## 4H-silicon carbide [P63mc], Au in an interstitial position, net spin 1 μB at charge 0 and 0 μB at charge -1, in a metastable form at charge 0
r²SCAN results
remark: one charge is never the lowest (negative U); this method missed its lab check
acceptor level (0/-) above E_v: 1.82 eV
acceptor level (0/-) below E_c: 0.79 eV

## monoclinic zirconium dioxide [P21/c], Cl on the O site, in its lowest form at each charge
DD-r2SCAN results
remark: not checked against measurements
acceptor level (0/-) above E_v: 5.64 eV
shift per unit pressure of the (0/-1) defect level measured from the valence band edge, E_T − E_V: 17 meV/GPa
linear pressure coefficient of E_CBM − ε(0/-1): -15 meV/GPa

## tetragonal ordered Ge0.25Si0.75 [P-4m2], Er on the Ge site, an ordered alloy
DD-RSH-CAM results
remark: may be too deep; a charge may not be stable; this method missed its lab check; 4f levels left out
acceptor level (0/-) above E_v: 0.30 eV
acceptor level (0/-) below E_c: 0.60 eV

## C [Fd-3m], Hg on C's site, in its lowest form at each charge
HSE06 results
remark: the spin is unsure
donor level (+/0) above E_v: 1.71 eV
shift per unit pressure of the (+1/0) defect level measured from the valence band edge, E_T − E_V: 2 meV/GPa
linear pressure coefficient of E_CBM − ε(+1/0): 3 meV/GPa

## MgO [Fm-3m], Pt on Mg's site
G0W0 from r2SCAN + r2SCAN relaxation energies results
remark: spin-orbit coupling matters here, and is left out; less sure for a partly filled d or f shell; the host's gap may be too narrow; not converged with the cell's size; not checked against measurements
double acceptor level (-/2-) above E_v: 6.18 eV

## zinc-blende BP [F-43m], Na on B's site
HSE06 results
remark: a charge may not be stable
double donor level (2+/+) above E_v: 0.05 eV
double donor level (2+/+) below E_c: 1.91 eV
double acceptor level (-/2-) above E_v: 1.78 eV
double acceptor level (-/2-) below E_c: 0.18 eV

## zincblende Si0.5Ge0.5, Y on the Si site, an ordered alloy, net spin 1 μB at charge 0 and 0 μB at charge -1
r²SCAN results
remark: this method missed its lab check
acceptor level (0/-) above E_v: 0.22 eV
acceptor level (0/-) below E_c: 0.55 eV

## 2H-MoSe2 [P63/mmc], La on Mo's site
HSE06 results
remark: less sure for a partly filled d or f shell; a charge may not be stable; not checked against measurements
triple acceptor level (2-/3-) above E_v: 1.28 eV
triple acceptor level (2-/3-) below E_c: 0.13 eV

## zincblende cadmium sulphide [F-43m], C in an interstitial position
r2SCAN with HSE06 band edges results
remark: a lower state may be missing; an unsure finite-size correction
transition level (4+/3+) above E_v: 0.30 eV
transition level (4+/3+) below E_c: 1.81 eV
transition level (3+/+) above E_v: 0.75 eV
transition level (3+/+) below E_c: 1.36 eV

## wurtzite gallium nitride, Co in an interstitial position, in its lowest form at each charge
DD-r2SCAN results
remark: not checked against measurements
double donor level (2+/+) above E_v: 1.31 eV
shift per unit pressure of the (+2/+1) defect level measured from the valence band edge, E_T − E_V: -10 meV/GPa
linear pressure coefficient of E_CBM − ε(+2/+1): 47 meV/GPa

## monoclinic HfO2 [P21/c], Au on Hf's site, net spin 1 μB at charge 0 and 0 μB at charge -1
DD-r2SCAN results
remark: one charge is never the lowest (negative U)
acceptor level (0/-) above E_v: 1.63 eV
acceptor level (0/-) below E_c: 4.95 eV

## Zr adatom on freestanding monolayer 1T-ZrS2
dielectric-dependent range-separated hybrid r2SCAN results
remark: such values missed their lab check
double donor level (2+/+) above E_v: 1.41 eV
double donor level (2+/+) below E_c: 1.45 eV
vacuum-referenced (+2/+1) charge transition level: -6.10 eV
donor level (+/0) above E_v: 1.82 eV
donor level (+/0) below E_c: 1.04 eV
vacuum-referenced (+1/0) charge transition level: -5.69 eV

## β-silicon nitride, P on the N site, on the 6h site with 3 Si neighbours at a mean 1.74 Å
r2SCAN with HSE06 band edges results
remark: the host's gap may be too narrow
donor level (+/0) above E_v: 0.96 eV
donor level (+/0) below E_c: 4.80 eV
transition level (0/2-) above E_v: 5.10 eV
transition level (0/2-) below E_c: 0.67 eV

## hexagonal lanthana [P-3m1], vacancy–H complex (V_La–H_i), in its lowest form at each charge
r²SCAN results
remark: the pair may not be bound; not checked against measurements
transition level (2-/4-) above E_v: 3.35 eV
shift per unit pressure of the (-2/-4) defect level measured from the valence band edge, E_T − E_V: 34 meV/GPa
linear pressure coefficient of E_CBM − ε(-2/-4): -33 meV/GPa

## sphalerite zinc telluride, Na in an interstitial position
HSE06 + a hydrogenic model with r2SCAN's band mass results
remark: a lower state may be missing; spin-orbit coupling matters here, and is left out; this method missed its lab check
donor level (+/0) above E_v: 2.31 eV
donor level (+/0) below E_c: 0.02 eV

## diamond cubic silicon, S–Ni complex (S_Si–Ni_i), net spin 0 μB at charge 0 and 1 μB at charge -1, in a metastable form at charge 0
HSE06 results
remark: it has rearranged away from the named sites
acceptor level (0/-) above E_v: 0.74 eV
acceptor level (0/-) below E_c: 0.40 eV

## wurtzite beryllium oxide, vacancy–H complex (V_O–H_i), in its lowest form at each charge
r²SCAN results
remark: not checked against measurements
transition level (-/3-) above E_v: 7.62 eV
shift per unit pressure of the (-1/-3) defect level measured from the valence band edge, E_T − E_V: 38 meV/GPa
linear pressure coefficient of E_CBM − ε(-1/-3): 11 meV/GPa

## alpha-GeSe [Pnma], F on Se's site
r2SCAN+rVV10 with HSE06 band edges results
remark: this method missed its lab check
transition level (+/-) above E_v: 0.82 eV
transition level (+/-) below E_c: 0.53 eV

## alpha-quartz silica, Ag in an interstitial position
DD-RSH-CAM results
remark: a lower state may be missing; less sure for a partly filled d or f shell; the carriers may be the host's own; a charge may not be stable; the host's gap may be too wide; this method missed its lab check
double donor level (2+/+) above E_v: 1.87 eV
double donor level (2+/+) below E_c: 9.06 eV

## indium antimonide-I, B on the Sb site
HSE06 + a hydrogenic model with r2SCAN's band mass results
remark: an unsure finite-size correction; spin-orbit coupling matters here, and is left out; this method missed its lab check
acceptor level (0/-) above E_v: 0.02 eV
acceptor level (0/-) below E_c: 0.35 eV
double acceptor level (-/2-) above E_v: 0.07 eV
double acceptor level (-/2-) below E_c: 0.30 eV

## 2H-tungsten disulfide, Ti in an interstitial position
DD-RSH-CAM results
remark: a lower state may be missing; a less sure level; may be too deep; less sure for a partly filled d or f shell; a charge may not be stable; this method missed its lab check
donor level (+/0) above E_v: 1.42 eV
donor level (+/0) below E_c: 0.20 eV

## C adatom on freestanding monolayer 1T-PtSe2
r2SCAN+rVV10 + SOC results
remark: the same atoms are lower as another defect; such values missed their lab check
donor level (+/0) above E_v: 0.14 eV
donor level (+/0) below E_c: 1.25 eV
vacuum-referenced (+1/0) charge transition level: -5.61 eV
acceptor level (0/-) above E_v: 1.31 eV
acceptor level (0/-) below E_c: 0.08 eV
vacuum-referenced (0/-1) charge transition level: -4.44 eV

## triclinic ordered GeSe0.75S0.25 [P-1], C on the Ge site, an ordered alloy, on the 2i site with 3 Se neighbours at a mean 2.55 Å
r2SCAN+rVV10 with HSE06 band edges results
remark: a charge may not be stable
double donor level (2+/+) above E_v: 0.12 eV
double donor level (2+/+) below E_c: 1.33 eV

## Pb_Sn defect in a free-standing 1T-SnS2 monolayer
rev-vdW-DF2 results
remark: such values missed their lab check
acceptor level (0/-) above E_v: 1.40 eV
acceptor level (0/-) below E_c: 0.09 eV
vacuum-referenced (0/-1) charge transition level: -5.55 eV
double acceptor level (-/2-) above E_v: 2.02 eV
double acceptor level (-/2-) below E_c: -0.53 eV
vacuum-referenced (-1/-2) charge transition level: -4.93 eV

## substitutional N at the O site in a-InGaZnO with In:Ga:Zn = 1:1:4, at an O site originally bonded to Zn at 1.87 Å, Zn at 1.92 Å, Zn at 1.93 Å, In at 2.24 Å
HSE06 results
remark: a learned potential made the glass; not checked against measurements, and a related check on crystals missed; one site in one model
transition level (+/-) above E_v: 1.71 eV

## Mo_i in a-C:H with 36 at.% H, mean over cells' lowest sites
DD-PBE0 on r2SCAN geometries results
remark: not checked against measurements; the glass is a bond-switching model; charge or spin leaves the guest in some cells; inside a band
double donor level (2+/+) above E_v: -0.45 eV

## S adatom on freestanding monolayer 1T-HfS2
rev-vdW-DF2 results
remark: such values missed their lab check
transition level (2+/0) above E_v: -0.34 eV
transition level (2+/0) below E_c: 1.56 eV
vacuum-referenced (+2/0) charge transition level: -6.86 eV
transition level (0/2-) above E_v: 1.42 eV
transition level (0/2-) below E_c: -0.20 eV
vacuum-referenced (0/-2) charge transition level: -5.09 eV

## orthorhombic silicon carbodiimide nitride [Aea2], Sb on the Si site
HSE06 results
remark: a charge may not be stable; the host's gap may be too narrow; this method missed its lab check
donor level (+/0) above E_v: 2.13 eV
donor level (+/0) below E_c: 3.69 eV
acceptor level (0/-) above E_v: 2.14 eV
acceptor level (0/-) below E_c: 3.67 eV

## vanadium on W's site in free-standing monolayer 2H-WSe2
rev-vdW-DF2 results
remark: such values missed their lab check
acceptor level (0/-) above E_v: 0.46 eV
acceptor level (0/-) below E_c: 1.14 eV
vacuum-referenced (0/-1) charge transition level: -4.85 eV

## corundum (aluminum oxide), Pd on the Al site, in its lowest form at each charge
HSE06 results
remark: not checked against measurements
acceptor level (0/-) above E_v: 3.63 eV
shift per unit pressure of the (0/-1) defect level measured from the valence band edge, E_T − E_V: 21 meV/GPa
linear pressure coefficient of E_CBM − ε(0/-1): 30 meV/GPa

## molybdenite (molybdenum disulphide) [P63/mmc], F on the S site
r2SCAN+rVV10 with HSE06 band edges results
remark: this method missed its lab check
donor level (+/0) above E_v: 0.74 eV
donor level (+/0) below E_c: 0.74 eV

## wurtzite zinc oxide [P63mc], Cu–vacancy complex (Cu_Zn–V_O), in its lowest form at each charge
HSEsol results
remark: not checked against measurements
transition level (+/-) above E_v: 1.88 eV
shift per unit pressure of the (+1/-1) defect level measured from the valence band edge, E_T − E_V: -68 meV/GPa
linear pressure coefficient of E_CBM − ε(+1/-1): 83 meV/GPa